Relaxed structures from a DFT study of Gd on Zn's site in MgZnSe2 (P-4m2)

They can include metastable forms and reference structures, such as a clean host or a free molecule. Learned potentials proposed many of the starting structures, and made any amorphous part.

A periodic cell (GdMg12Se24Zn11, charge +1), relaxed in r2SCAN+rVV10:
48
Lattice="-4.0806 -8.1612 -5.8158 4.0806 -8.1612 5.8158 -8.1612 4.0806 5.8158" pbc="T T T"
Zn -6.231 -6.139 -2.887
Gd -2.045 -6.114 -2.871
Se -2.07 -12.279 -1.553
Se -6.095 -8.152 -1.498
Se -6.068 -4.103 -1.533
Se -2.019 -8.374 -1.354
Se -2.025 -3.86 -1.349
Mg -8.117 -4.133 -0.053
Mg -8.14 -8.16 0.016
Mg -4.123 -8.207 0.102
Mg -4.127 -4.037 0.106
Se -0.202 -14.286 1.381
Se -7.95 -2.036 1.416
Se 0.012 -10.272 1.542
Se -8.129 -6.114 1.535
Se -4.057 -6.122 1.536
Se 0.012 -6.128 1.502
Se -4.08 -10.254 1.567
Se -4.025 -1.991 1.574
Se 0.031 -1.979 1.567
Zn -6.123 -10.224 2.92
Zn -2.032 -10.215 2.916
Zn -10.166 -6.205 2.881
Zn -6.091 -6.128 2.919
Zn -2.008 -6.114 2.902
Zn -6.001 -2.025 2.984
Zn -1.999 -2.038 2.952
Se -6.114 -12.249 4.312
Se -6.101 -8.174 4.288
Se -2 -8.16 4.258
Se 2.01 -8.127 4.264
Se -6.099 -4.088 4.299
Se -2.024 -4.088 4.291
Se -6.114 0.014 4.324
Mg -8.183 -8.125 5.72
Mg -4.031 -8.109 5.75
Mg 0 -8.154 5.82
Mg -4.053 -4.085 5.818
Mg -0.001 -4.093 5.82
Mg -8.07 -4.135 5.896
Mg -8.084 0.05 5.917
Se -4.084 -6.129 7.341
Se -0.057 -6.125 7.344
Se -4.058 -2.047 7.333
Zn -2.065 -6.122 8.742
Zn -6.116 -6.037 8.692
Zn -6.102 -2.042 8.684
Mg -4.114 -4.133 11.555

A periodic cell (GdMg12Se24Zn11, charge -1), relaxed in r2SCAN+rVV10:
48
Lattice="-4.0806 -8.1612 -5.8158 4.0806 -8.1612 5.8158 -8.1612 4.0806 5.8158" pbc="T T T"
Zn -6.121 -6.131 -2.923
Se -6.039 -4.095 -1.562
Se -1.974 -12.271 -1.54
Se -6.048 -8.165 -1.549
Se -2.104 -8.512 -1.388
Se -2.145 -3.743 -1.362
Mg -8.122 -4.154 -0.124
Mg -4.013 -12.232 -0.025
Mg -8.082 -8.163 -0.021
Mg -4.126 -8.219 0.087
Mg -4.159 -3.919 0.186
Se -8.006 -2.074 1.256
Se -0.075 -14.288 1.402
Se 0.017 -10.123 1.457
Se -8.1 -6.118 1.506
Se -3.997 -6.118 1.5
Se 0.028 -2.122 1.456
Se -4.058 -10.251 1.583
Se 0.045 -6.11 1.616
Se -4.162 -1.966 1.704
Zn -10.194 -6.265 2.788
Zn -2.04 -2.045 2.795
Zn -6.116 -10.225 2.916
Zn -1.969 -10.188 2.903
Zn -6.049 -6.138 2.881
Zn -1.983 -6.096 2.951
Gd -10.027 -2.042 3.111
Zn -7.226 -2.044 3.801
Se -6.085 -8.175 4.249
Se -6.124 -12.259 4.256
Se -1.952 -8.152 4.282
Se 2.051 -8.127 4.3
Se -5.982 -4.206 4.312
Se -1.969 -4.048 4.296
Se -5.999 0.113 4.309
Mg -4.021 -8.134 5.726
Mg -8.095 -3.924 5.706
Mg -8.113 -0.141 5.702
Mg -8.11 -8.104 5.784
Mg -3.996 -4.103 5.821
Mg -8.149 4.01 5.784
Mg 0.047 -8.244 5.895
Se -4.063 -6.154 7.335
Se 0.028 -6.103 7.307
Se -4.05 -2.046 7.325
Zn -6.141 -5.982 8.65
Zn -2.006 -6.122 8.686
Zn -6.071 -2.048 8.744

A periodic cell (GdMg12Se24Zn11, charge -3), relaxed in r2SCAN+rVV10:
48
Lattice="-4.0806 -8.1612 -5.8158 4.0806 -8.1612 5.8158 -8.1612 4.0806 5.8158" pbc="T T T"
Zn -6.11 -6.147 -2.926
Se -6.051 -4.086 -1.581
Se -1.89 -12.224 -1.473
Se -2.141 -8.305 -1.535
Se -6.065 -8.162 -1.521
Se -2.128 -3.626 -1.281
Mg -8.127 -4.117 -0.121
Mg -3.98 -12.227 -0.041
Mg -4.082 -8.182 0.045
Mg -8.101 -8.116 -0.006
Mg -4.15 -3.893 0.166
Se -7.753 -2.102 1.269
Se -0.136 -14.383 1.383
Se -0.177 -9.995 1.428
Se -4.108 -10.231 1.535
Se -8.119 -6.074 1.504
Se -4.011 -6.09 1.497
Se 0.075 -2.115 1.45
Se 0.006 -6.061 1.665
Se -4.122 -1.924 1.692
Zn -6.19 -10.221 2.819
Zn -1.994 -2.015 2.753
Zn -2.056 -10.103 2.942
Zn -10.195 -6.217 2.866
Zn -6.062 -6.123 2.86
Gd -9.968 -1.741 2.894
Zn -2.018 -6.114 3.005
Zn 2.036 -6.139 3.062
Zn -7.214 -2.02 3.815
Se -6.123 -8.186 4.132
Se 1.971 -8.217 4.191
Se -6.144 -12.171 4.297
Se -6.033 -4.216 4.34
Se -1.95 -3.999 4.276
Se -5.993 0.19 4.311
Se -2.131 -8.117 4.384
Mg 3.943 -8.265 5.696
Mg -8.192 -3.842 5.702
Mg -8.127 -0.16 5.691
Mg 0.044 -8.216 5.811
Mg -3.993 -4.026 5.783
Mg -7.951 -8.096 5.942
Mg -4.291 -8.092 5.936
Se 0.063 -6.093 7.296
Se -3.906 -5.977 7.321
Se -4.151 -1.997 7.303
Zn -6.167 -7.133 7.811
Zn -1.937 -6.02 8.7

A periodic cell (GdMg12Se24Zn11, charge -2, atomic moments summing to 0.5 μB), relaxed in r2SCAN+rVV10 with forces of up to 0.11 eV/Å left:
48
Lattice="-4.0806 -8.1612 -5.8158 4.0806 -8.1612 5.8158 -8.1612 4.0806 5.8158" pbc="T T T"
Zn -6.122 -6.162 -2.957
Se -2.141 -8.299 -1.571
Se -6.066 -4.103 -1.597
Se -1.92 -12.266 -1.504
Se -6.062 -8.16 -1.541
Se -2.176 -3.67 -1.154
Mg -4.003 -12.221 -0.055
Mg -8.138 -4.154 -0.122
Mg -4.08 -8.174 0.022
Mg -8.085 -8.131 -0.012
Mg -4.258 -3.901 0.239
Se -7.836 -2.097 1.241
Se -0.127 -14.379 1.346
Se -0.162 -10.031 1.379
Se -4.103 -10.219 1.526
Se -8.109 -6.102 1.52
Se -4.032 -6.111 1.514
Se 0.052 -2.122 1.463
Se 0.023 -6.086 1.65
Se -4.164 -1.907 1.715
Zn -10.2 -6.232 2.848
Zn -2.028 -2.026 2.765
Zn -6.157 -10.202 2.862
Zn -2.054 -10.152 2.908
Zn -6.068 -6.126 2.902
Gd -10.017 -1.687 2.925
Zn 2.065 -6.172 2.995
Zn -2.015 -6.096 2.964
Zn -7.236 -1.985 3.782
Se 2.033 -8.292 4.136
Se -6.12 -12.213 4.243
Se -6.099 -8.177 4.222
Se -2.024 -8.14 4.309
Se -6.036 -4.179 4.325
Se -1.978 -4.021 4.277
Se -5.988 0.185 4.311
Mg -8.199 -3.823 5.654
Mg -8.095 -0.154 5.715
Mg 0.087 -8.265 5.795
Mg -4.103 -8.127 5.799
Mg -4.012 -4.061 5.796
Mg -8.022 -8.106 5.901
Se 0.062 -6.116 7.241
Se -3.965 -6.094 7.299
Se -4.101 -2.017 7.31
Zn -6.206 -6.449 8.355
Zn -1.934 -6.066 8.657
Mg -4.141 -4.216 11.507

A periodic cell (GdMg12Se24Zn11, atomic moments summing to 0.5 μB), relaxed in r2SCAN+rVV10 with forces of up to 0.19 eV/Å left:
48
Lattice="-4.0806 -8.1612 -5.8158 4.0806 -8.1612 5.8158 -8.1612 4.0806 5.8158" pbc="T T T"
Zn -6.16 -6.161 -2.938
Se -6.076 -4.107 -1.603
Se -2.019 -12.285 -1.461
Se -6.136 -8.171 -1.519
Se -2.13 -8.484 -1.407
Se -2.127 -3.747 -1.404
Mg -8.113 -4.183 -0.121
Mg -0.04 -7.984 -0.05
Mg -0.045 -4.237 -0.035
Mg 0.011 -12.225 0.051
Mg -4.159 -8.204 0.07
Mg -4.162 -4.033 0.071
Mg 0.001 -0.042 0.05
Se -7.787 -2.058 1.239
Se -0.016 -10.104 1.458
Se -8.157 -6.128 1.527
Se -4.066 -6.118 1.527
Se 0.02 -2.14 1.485
Se -0.001 -14.3 1.56
Se -4.107 -10.235 1.575
Se -4.01 -2.011 1.583
Se 0.041 -6.111 1.654
Zn -6.14 -10.216 2.936
Zn -2.021 -10.19 2.875
Zn 1.969 -10.026 2.86
Zn -10.226 -6.289 2.866
Zn -6.11 -6.138 2.91
Zn -2.028 -6.084 2.93
Zn -1.96 -2.053 2.922
Zn 2.087 -6.117 2.981
Zn -6.004 -2.036 2.985
Gd -9.79 -2.027 3.106
Se -1.993 -8.146 4.243
Se -6.148 -12.25 4.31
Se -6.134 -8.169 4.301
Se 2.058 -8.114 4.35
Se -6.116 -4.106 4.29
Se -2.048 -4.067 4.323
Se -6.134 0.02 4.298
Mg -4.032 -8.082 5.713
Mg -0.007 -8.169 5.831
Mg -4.09 -4.086 5.835
Mg -0.006 -4.085 5.831
Mg -4.096 -0.012 5.821
Se -0.044 -6.128 7.344
Se -4.115 -6.132 7.351
Se -4.083 -2.044 7.355
Zn -2.069 -6.113 8.73

A periodic cell (GdMg12Se24Zn11, atomic moments summing to 0.5 μB), relaxed in r2SCAN+rVV10 with forces of up to 0.16 eV/Å left:
48
Lattice="-4.0806 -8.1612 -5.8158 4.0806 -8.1612 5.8158 -8.1612 4.0806 5.8158" pbc="T T T"
Zn -6.313 -6.081 -2.844
Se -2.073 -12.321 -1.578
Se -2.049 -4.103 -1.561
Se -6.108 -8.165 -1.52
Se -6.22 -4.093 -1.436
Se -2.038 -8.524 -1.248
Mg -8.144 -8.148 0.01
Mg -12.128 -4.054 0.022
Mg -4.096 -4.077 -0.015
Mg -0.022 -4.069 -0.011
Mg -4.161 -8.217 0.116
Mg -8.347 -4.034 0.066
Se -0.353 -14.228 1.425
Se -7.815 -1.96 1.435
Se -8.118 -6.124 1.543
Se -4.069 -6.113 1.528
Se 0.01 -6.124 1.494
Se -3.972 -2.053 1.527
Se 0.022 -2.04 1.526
Se -4.103 -10.274 1.569
Se 0.003 -10.277 1.58
Gd -10.208 -2.451 2.714
Zn -2.057 -10.262 2.937
Zn -6.166 -10.238 2.882
Zn 2.041 -10.206 2.928
Zn -10.177 -6.235 2.852
Zn -6.098 -6.134 2.925
Zn -2.012 -6.125 2.885
Zn -1.976 -2.06 2.925
Zn -5.933 -1.996 2.964
Se -6.15 -12.293 4.173
Se -1.996 -8.169 4.233
Se -6.124 -8.2 4.288
Se 2.1 -8.197 4.299
Se -6.111 -4.079 4.291
Se -2.028 -4.103 4.288
Se -6.11 0.027 4.326
Mg -8.207 -8.133 5.749
Mg -4.031 -8.126 5.737
Mg 0.031 -8.198 5.786
Mg -4.064 -4.091 5.808
Mg 0.005 -4.118 5.814
Mg -8.071 -4.152 5.918
Se -0.089 -6.171 7.309
Se -4.138 -6.139 7.304
Se -4.104 -2.045 7.311
Zn -2.106 -6.164 8.664
Zn -6.123 -2.117 8.713

A periodic cell (GdMg24Se48Zn23, charge +1), relaxed in r2SCAN+rVV10:
96
Lattice="0 8.1612 11.6317 8.1612 -12.2419 0 8.1612 12.2419 0" pbc="T T T"
Mg 8.174 -0.008 0.012
Mg 12.223 -0.008 0.006
Mg 8.159 8.157 -0.001
Se 7.943 -10.195 1.367
Se 4.272 2.052 1.386
Se 8.167 -6.129 1.527
Se 4.078 -2.039 1.535
Se 8.158 -2.045 1.533
Se 12.249 -2.043 1.53
Se 8.196 2.044 1.516
Se 12.197 2.044 1.515
Se 4.077 6.117 1.53
Se 8.157 6.119 1.521
Se 12.246 6.117 1.52
Se 8.166 10.204 1.532
Zn 6.117 -6.119 2.899
Zn 10.2 -5.98 2.88
Zn 6.127 -2.048 2.911
Zn 10.205 -2.006 2.896
Gd 2.021 2.049 2.935
Zn 6.233 2.044 2.941
Zn 10.195 2.039 2.927
Zn 14.158 2.043 2.939
Zn 6.126 6.125 2.9
Zn 10.202 6.082 2.887
Zn 10.202 10.065 2.884
Zn 6.118 10.196 2.908
Se 6.121 -4.087 4.284
Se 10.202 -4.014 4.305
Se 6.115 0.002 4.291
Se 10.204 0.009 4.296
Se 14.291 0.003 4.288
Se 6.113 4.082 4.29
Se 10.2 4.07 4.289
Se 14.289 4.083 4.288
Se 10.2 8.09 4.293
Se 6.121 8.158 4.282
Se 2.039 4.316 4.443
Se 10.199 12.019 4.438
Mg 8.152 -4.069 5.818
Mg 8.167 0 5.821
Mg 12.239 0 5.82
Mg 8.169 4.08 5.817
Mg 12.233 4.073 5.813
Mg 8.155 8.14 5.813
Mg 12.246 8.136 5.811
Mg 4.09 8.176 5.818
Mg 4.144 -0.044 5.898
Mg 4.144 4.144 5.901
Mg 16.255 4.141 5.9
Mg 8.095 12.195 5.901
Se 8.16 -2.037 7.345
Se 8.159 2.04 7.336
Se 12.248 2.038 7.337
Se 4.062 2.052 7.322
Se 8.165 6.109 7.341
Se 12.234 6.103 7.336
Se 4.085 10.207 7.348
Se 8.178 14.291 7.322
Se 8.146 -6.074 7.39
Se 4.096 6.173 7.39
Se 8.152 10.154 7.369
Se 12.244 10.153 7.365
Zn 6.126 -2.053 8.722
Zn 10.203 -2.036 8.71
Zn 10.203 2.046 8.711
Zn 6.111 2.06 8.697
Zn 2.041 6.127 8.746
Zn 6.15 6.119 8.743
Zn 10.2 6.109 8.724
Zn 14.248 6.111 8.734
Zn 6.113 10.19 8.735
Zn 10.199 10.187 8.74
Zn 6.13 14.299 8.702
Zn 10.201 14.288 8.734
Se 6.078 0.014 10.059
Se 10.202 0 10.102
Se 2.04 4.084 10.113
Se 6.12 4.074 10.109
Se 10.203 4.069 10.11
Se 14.285 4.073 10.11
Se 10.198 8.146 10.107
Se 2.039 8.18 10.119
Se 6.153 8.153 10.108
Se 14.24 8.151 10.094
Se 10.199 12.243 10.093
Se 6.158 12.259 10.069
Mg 8.115 0.071 11.537
Mg 4.118 12.313 11.549
Mg 4.083 4.076 11.63
Mg 8.162 4.084 11.628
Mg 12.241 4.084 11.629
Mg 4.112 8.101 11.571
Mg 16.279 8.093 11.557
Mg 8.168 12.248 11.626
Mg 12.23 12.247 11.622

A periodic cell (GdMg24Se48Zn23, charge -1), relaxed in r2SCAN+rVV10:
96
Lattice="0 8.1612 11.6317 8.1612 -12.2419 0 8.1612 12.2419 0" pbc="T T T"
Mg 12.233 -4.059 0.009
Mg 12.213 0.024 0.014
Mg 8.149 0.098 0.076
Mg 8.147 3.985 0.087
Se 4.231 2.05 1.292
Se 8.052 -10.188 1.465
Se 8.146 -6.09 1.504
Se 4.07 -2.057 1.536
Se 8.171 -2.027 1.51
Se 12.227 -2.015 1.528
Se 12.201 2.058 1.519
Se 8.162 6.13 1.491
Se 12.237 6.117 1.513
Se 4.071 6.151 1.537
Se 8.131 10.209 1.505
Se 8.03 2.038 1.628
Zn 10.092 2.053 2.81
Zn 6.11 -6.13 2.898
Zn 10.172 -5.924 2.874
Zn 6.143 -2.082 2.909
Zn 10.181 -1.948 2.922
Zn 14.204 2.049 2.9
Zn 10.183 6.057 2.892
Zn 6.149 6.183 2.908
Zn 10.17 10.03 2.859
Zn 6.101 10.241 2.908
Gd 2.214 2.049 3.12
Zn 4.999 2.048 3.842
Se 6.107 -4.118 4.293
Se 10.192 -3.964 4.319
Se 6.202 -0.141 4.336
Se 14.269 0.028 4.303
Se 10.221 0.06 4.301
Se 10.22 4.052 4.279
Se 14.268 4.079 4.287
Se 6.207 4.235 4.324
Se 10.191 8.068 4.298
Se 6.107 8.226 4.295
Se 1.938 4.443 4.457
Se 10.097 11.898 4.458
Mg 4.11 3.953 5.748
Mg 8.137 -4.047 5.824
Mg 8.194 -0.002 5.836
Mg 12.232 0.002 5.833
Mg 4.104 0.148 5.754
Mg 8.2 4.107 5.823
Mg 12.228 4.104 5.817
Mg 4.078 8.141 5.84
Mg 8.145 8.157 5.821
Mg 12.232 8.211 5.827
Mg 16.218 4.165 5.912
Mg 8.061 12.179 5.929
Se 8.145 2.055 7.348
Se 12.245 2.059 7.34
Se 4.073 6.067 7.315
Se 12.22 6.149 7.341
Se 12.224 10.276 7.317
Se 8.188 14.301 7.337
Se 8.116 -6.047 7.401
Se 8.162 -2.034 7.377
Se 8.17 6.132 7.365
Se 8.13 10.147 7.415
Se 4.076 10.198 7.363
Se 4.062 2.053 7.474
Zn 6.08 -2.018 8.697
Zn 10.199 -2.041 8.744
Zn 10.189 2.06 8.705
Zn 2.053 6.131 8.697
Zn 6.1 6.125 8.699
Zn 10.223 10.205 8.741
Zn 6.13 14.297 8.71
Zn 6.124 2.059 8.769
Zn 10.192 6.161 8.75
Zn 14.229 6.16 8.751
Zn 6.088 10.183 8.79
Zn 10.192 14.282 8.814
Se 6.115 0.003 10.111
Se 10.195 0.027 10.093
Se 2.021 4.12 10.126
Se 6.121 4.107 10.124
Se 10.208 4.091 10.1
Se 14.261 4.094 10.098
Se 6.139 8.123 10.115
Se 2.022 8.152 10.106
Se 10.177 8.177 10.136
Se 14.239 8.194 10.109
Se 10.163 12.228 10.143
Se 6.16 12.278 10.089
Mg 8.154 0.029 11.606
Mg 4.074 4.078 11.628
Mg 8.168 4.117 11.616
Mg 4.085 8.106 11.581
Mg 16.287 8.161 11.596
Mg 12.229 12.243 11.619
Mg 4.103 12.313 11.568
Mg 8.136 16.328 11.619

A periodic cell (GdMg24Se48Zn23, atomic moments summing to 0.5 μB), relaxed in r2SCAN+rVV10:
96
Lattice="0 8.1612 11.6317 8.1612 -12.2419 0 8.1612 12.2419 0" pbc="T T T"
Mg 8.183 -8.169 0.022
Mg 0.008 0.008 0.004
Se 4.406 2.047 1.258
Se 8.147 -6.083 1.485
Se 4.076 -2.051 1.519
Se 8.178 -2.014 1.511
Se 12.249 -2.028 1.513
Se 8.245 2.039 1.517
Se 12.258 2.044 1.511
Se 4.076 6.138 1.514
Se 8.162 6.112 1.513
Se 12.248 6.112 1.506
Se 8.137 10.179 1.493
Se 8.183 -10.204 1.569
Zn 10.167 -5.911 2.848
Zn 10.168 10.01 2.848
Zn 6.121 -6.11 2.89
Zn 6.138 -2.045 2.889
Zn 10.212 -1.965 2.893
Zn 6.246 2.039 2.938
Zn 10.256 2.042 2.911
Zn 14.268 2.038 2.904
Zn 6.128 6.131 2.899
Zn 10.209 6.055 2.887
Zn 6.12 10.202 2.906
Gd 2.415 2.042 3.122
Se 6.132 -4.076 4.275
Se 10.215 -3.964 4.302
Se 6.129 -0.012 4.276
Se 10.203 0.03 4.307
Se 14.27 0 4.291
Se 6.129 4.092 4.274
Se 10.21 4.057 4.297
Se 14.284 4.087 4.271
Se 10.217 8.055 4.292
Se 6.123 8.165 4.284
Se 1.984 4.438 4.397
Se 10.143 11.898 4.404
Mg 8.165 -4.06 5.811
Mg 8.155 0.001 5.823
Mg 12.238 -0.006 5.824
Mg 4.064 0.166 5.786
Mg 4.064 3.927 5.784
Mg 8.162 4.068 5.809
Mg 12.252 4.1 5.811
Mg 4.091 8.132 5.825
Mg 8.169 8.149 5.801
Mg 12.261 8.204 5.816
Mg 16.262 4.155 5.862
Mg 8.097 12.194 5.872
Se 8.171 -2.032 7.349
Se 12.256 2.051 7.325
Se 4.103 6.053 7.292
Se 8.192 6.107 7.316
Se 12.266 6.144 7.33
Se 4.087 10.188 7.34
Se 12.267 10.279 7.293
Se 8.213 14.301 7.298
Se 8.167 -6.067 7.378
Se 8.161 2.04 7.352
Se 8.164 10.158 7.366
Se 4.12 2.048 7.477
Zn 6.111 -2.026 8.703
Zn 10.211 -2.04 8.722
Zn 10.211 2.051 8.704
Zn 2.086 6.115 8.696
Zn 6.137 6.098 8.66
Zn 10.228 6.133 8.703
Zn 14.286 6.155 8.742
Zn 6.12 10.187 8.722
Zn 10.245 10.212 8.692
Zn 6.158 14.31 8.663
Zn 6.165 2.038 8.804
Zn 10.209 14.289 8.764
Se 6.174 8.122 10.05
Se 6.181 12.275 10.034
Se 6.156 -0.023 10.135
Se 10.204 0.009 10.098
Se 2.04 4.1 10.114
Se 6.143 4.112 10.115
Se 10.225 4.09 10.086
Se 14.287 4.084 10.076
Se 2.045 8.157 10.098
Se 10.229 8.171 10.083
Se 14.298 8.189 10.112
Se 10.203 12.231 10.106
Mg 4.134 8.069 11.529
Mg 4.138 12.341 11.517
Mg 4.093 4.073 11.618
Mg 8.186 4.122 11.606
Mg 12.259 4.094 11.615
Mg 8.188 8.174 11.605
Mg 12.253 8.169 11.621
Mg 8.167 12.235 11.627
Mg 12.25 12.24 11.615
Mg 8.15 16.306 11.609

A periodic cell (GdMg12Se24Zn11, charge +1), relaxed in HSE06:
48
Lattice="-4.0806 -8.1612 -5.8158 4.0806 -8.1612 5.8158 -8.1612 4.0806 5.8158" pbc="T T T"
Zn -6.231 -6.139 -2.885
Gd -2.046 -6.114 -2.871
Se -2.071 -12.279 -1.548
Se -6.094 -8.151 -1.492
Se -6.067 -4.103 -1.527
Se -2.019 -8.374 -1.349
Se -2.025 -3.86 -1.344
Mg -8.116 -4.133 -0.054
Mg -8.139 -8.161 0.015
Mg -4.124 -8.208 0.103
Mg -4.127 -4.037 0.106
Se -0.204 -14.286 1.376
Se -7.95 -2.036 1.41
Se 0.011 -10.272 1.538
Se -8.13 -6.114 1.529
Se -4.056 -6.122 1.531
Se 0.011 -6.128 1.498
Se -4.079 -10.254 1.562
Se -4.024 -1.992 1.568
Se 0.029 -1.979 1.562
Zn -6.122 -10.223 2.919
Zn -2.032 -10.215 2.918
Zn -10.167 -6.206 2.881
Zn -6.091 -6.127 2.917
Zn -2.008 -6.114 2.904
Zn -6.001 -2.024 2.982
Zn -2 -2.038 2.954
Se -6.113 -12.249 4.316
Se -6.1 -8.173 4.292
Se -1.999 -8.161 4.263
Se 2.01 -8.128 4.269
Se -6.098 -4.087 4.304
Se -2.024 -4.089 4.297
Se -6.113 0.015 4.329
Mg -8.182 -8.125 5.72
Mg -4.029 -8.109 5.749
Mg -0.001 -8.154 5.821
Mg -4.051 -4.085 5.818
Mg -0.001 -4.093 5.82
Mg -8.069 -4.135 5.896
Mg -8.084 0.05 5.917
Se -4.084 -6.13 7.336
Se -0.057 -6.125 7.339
Se -4.058 -2.047 7.328
Zn -2.065 -6.121 8.741
Zn -6.117 -6.037 8.692
Zn -6.102 -2.042 8.683
Mg -4.113 -4.133 11.555

A periodic cell (GdMg12Se24Zn11, net moment 1 μB), relaxed in HSE06:
48
Lattice="-4.0806 -8.1612 -5.8158 4.0806 -8.1612 5.8158 -8.1612 4.0806 5.8158" pbc="T T T"
Zn -6.142 -6.157 -2.934
Se -6.078 -4.1 -1.591
Se -2.012 -12.28 -1.451
Se -6.132 -8.173 -1.517
Se -2.137 -8.48 -1.407
Se -2.132 -3.759 -1.41
Mg -0.041 -7.967 -0.057
Mg -8.118 -4.181 -0.117
Mg -4.083 -12.246 0.018
Mg -0.045 -4.255 -0.043
Mg 0.018 -12.22 0.056
Mg -4.163 -8.205 0.077
Mg -4.163 -4.034 0.074
Mg 0.008 -0.046 0.056
Se -7.815 -2.057 1.247
Se -0.01 -10.096 1.444
Se 0.004 -14.299 1.545
Se -8.148 -6.126 1.521
Se -4.062 -6.118 1.522
Se 0.02 -2.147 1.474
Se -4.109 -10.236 1.575
Se -4.019 -2.008 1.572
Se 0.045 -6.112 1.657
Zn 1.974 -10.028 2.85
Zn -6.145 -10.218 2.938
Zn -2.011 -10.188 2.87
Zn -10.222 -6.291 2.856
Zn -6.107 -6.135 2.913
Zn -2.025 -6.09 2.936
Zn -1.962 -2.057 2.913
Zn 2.088 -6.117 2.989
Zn -6.015 -2.035 2.981
Gd -9.829 -2.037 3.092
Se -6.148 -12.255 4.315
Se -6.134 -8.168 4.307
Se -1.999 -8.152 4.261
Se -6.117 -4.101 4.296
Se -2.048 -4.068 4.332
Se -6.135 0.017 4.304
Se 2.065 -8.121 4.357
Mg -4.04 -8.082 5.721
Mg -0.002 -8.163 5.831
Mg -4.093 -4.08 5.836
Mg -4.093 -0.009 5.818
Se -4.105 -6.128 7.343
Se -0.03 -6.125 7.344
Se -4.086 -2.039 7.349
Zn -2.064 -6.117 8.729

A periodic cell (GdMg12Se24Zn11, charge -1), relaxed in HSE06:
48
Lattice="-4.0806 -8.1612 -5.8158 4.0806 -8.1612 5.8158 -8.1612 4.0806 5.8158" pbc="T T T"
Zn -6.125 -6.134 -2.93
Se -6.038 -4.101 -1.551
Se -1.976 -12.266 -1.531
Se -6.052 -8.167 -1.545
Se -2.106 -8.512 -1.38
Se -2.145 -3.756 -1.365
Mg -8.127 -4.155 -0.122
Mg -4.016 -12.234 -0.021
Mg -8.078 -8.159 -0.016
Mg -4.131 -8.219 0.09
Mg -4.156 -3.905 0.19
Se -8.017 -2.073 1.249
Se -0.072 -14.287 1.396
Se 0.014 -10.117 1.444
Se 0.03 -2.129 1.448
Se -8.092 -6.115 1.504
Se -3.997 -6.109 1.488
Se -4.058 -10.251 1.578
Se 0.045 -6.107 1.613
Se -4.184 -1.961 1.72
Zn -10.192 -6.265 2.787
Zn -2.044 -2.041 2.791
Zn -6.118 -10.226 2.918
Zn -1.967 -10.193 2.903
Zn -6.044 -6.139 2.882
Zn -1.988 -6.095 2.955
Gd -10.024 -2.04 3.106
Zn -7.192 -2.042 3.774
Se -6.129 -12.257 4.267
Se -6.09 -8.176 4.257
Se -1.954 -8.157 4.292
Se 2.055 -8.13 4.301
Se -5.978 -4.206 4.32
Se -1.971 -4.04 4.299
Se -5.992 0.114 4.317
Mg -4.028 -8.131 5.728
Mg -8.097 -3.915 5.702
Mg -8.115 -0.147 5.695
Mg -8.111 -8.101 5.787
Mg -3.993 -4.105 5.824
Mg -8.15 4.006 5.788
Mg 0.051 -8.255 5.896
Se -4.059 -6.154 7.334
Se 0.024 -6.114 7.295
Se -4.047 -2.045 7.316
Zn -6.142 -5.988 8.647
Zn -2.004 -6.12 8.688
Zn -6.067 -2.045 8.743

A periodic cell (GdMg12Se24Zn11, net moment 1 μB), relaxed in HSE06 with forces of up to 0.10 eV/Å left:
48
Lattice="-4.0806 -8.1612 -5.8158 4.0806 -8.1612 5.8158 -8.1612 4.0806 5.8158" pbc="T T T"
Zn -6.255 -6.132 -2.898
Se -2.047 -12.296 -1.544
Se -6.091 -8.156 -1.494
Se -6.091 -4.095 -1.523
Se -2.016 -8.422 -1.365
Se -2.027 -3.865 -1.41
Mg -4.064 -12.259 0.006
Mg -8.129 -8.155 0.017
Mg -8.138 -4.084 -0.037
Mg -4.094 -8.189 0.076
Mg -4.096 -4.038 0.057
Mg 0.035 -4.037 0.051
Se -0.262 -14.285 1.403
Se -7.832 -2.028 1.407
Se 0.004 -10.254 1.522
Se -8.109 -6.105 1.516
Se -4.049 -6.107 1.527
Se 0.021 -6.118 1.489
Se 0.063 -1.995 1.534
Se -4.086 -10.24 1.553
Se -3.959 -2.005 1.551
Zn -6.126 -10.219 2.916
Zn -2.034 -10.217 2.908
Zn -10.146 -6.224 2.883
Zn -6.082 -6.113 2.915
Zn -1.996 -6.107 2.892
Gd -10.172 -2.086 2.871
Zn -1.948 -2.03 2.934
Zn -5.942 -2.016 2.963
Se -2 -8.153 4.249
Se -6.119 -12.252 4.294
Se -6.101 -8.165 4.282
Se 2.026 -8.118 4.275
Se -6.084 -4.081 4.312
Se -2.007 -4.083 4.289
Se -6.102 0.019 4.339
Mg -8.166 -8.16 5.755
Mg 0.005 -8.159 5.815
Mg -4.032 -8.142 5.759
Mg -4.037 -4.093 5.818
Mg -8.095 -4.122 5.869
Se -4.103 -6.137 7.325
Se -0.095 -6.132 7.335
Se -4.062 -2.047 7.325
Zn -2.092 -6.132 8.732
Zn -6.134 -6.029 8.703
Zn -6.106 -2.048 8.693
Mg -4.093 -4.091 11.581
